At the PBEsol on HSE06 geometries level, substitutional Re on the Al site (Re(Al)) in 2H-AlN (charge +3, spin 1/2, about Cs symmetry, nucleus: Al with 4 N at 1.84 to 1.98 Å, 3.22 Å from the atom with the most spin, mean of 2 alike) shows a ²⁷Al C_Q of 11.0 MHz and a Voronoi spin population of the atom of 0.011 electrons.